Computed values

DFT-PBE gives a (10-10)-oriented surface of Ti2ZrN3 (space group #164) (5.3 Å thick film) (remark: doubtful: it includes the strain energy of another functional's geometry) a surface energy of 2.68 J/m2.
PET-OMat-S (machine-learned potential) gives a (010)-oriented surface of MnMo (space group #65) (16.9 Å thick film) a surface energy of 2.56 J/m2.
PET-MAD-S 1.6 (machine-learned potential) gives a (110)-oriented surface of zinc-blende AlAs (space group #216) (8.1 Å thick film) a surface energy of 0.84 J/m2.
SevenNet-l3i5 (machine-learned potential) predicts that a (010)-oriented surface of CoReP (space group #62) (5.6 Å thick film) has a surface energy of 1.75 J/m2.
PET-MAD-S 1.6 (machine-learned potential) predicts that a (10-10)-oriented surface of MoTiN2 (space group #164) (9.9 Å thick film) has a surface energy of 1.92 J/m2.
revPBE gives the (11-20) surface of K2PtSi2 (space group P-3m1) (5.7 Å film) (remark: doubtful: it includes the strain energy of another functional's geometry) a surface energy of 0.14 J/m2.
DFT-PBEsol predicts that a (001)-oriented surface of TiHf2N3 (space group #71) (14.0 Å thick film) has a surface energy of 3.14 J/m2.
DFT-r2SCAN predicts that a (100)-oriented surface of D023 Al3Zr (space group #139) (8.0 Å thick film) (remark: doubtful: it includes the strain energy of another functional's geometry) has a surface energy of 1.82 J/m2.